| compound | space group | theory | states at the Fermi level per eV per atom of its element (Sc 3d) | states at the Fermi level per eV per atom of its element (H 1s) | states at the Fermi level per eV per atom of its element (Cl 3p) |
|---|---|---|---|---|---|
| ClHSc | #166 | r2SCAN+rVV10 | 0.55 | 0.001 | 0.010 |